DFT (r2SCAN) predicts that V_O near the interface of an amorphous Al2O3 layer on bixbyite In2O3(001) (at a depth of 4.8 Å inside the bixbyite In2O3, measured from interface 2, with 4 In nearest neighbours) (remark: one site in one model; shallow levels aren't counted) has a stable defect charge at E_F = 0, with E_F measured from the VBM of bixbyite In2O3 of 2 e and an energetically favored defect charge for a Fermi energy at the bottom of the bixbyite In2O3 conduction band of 1 e.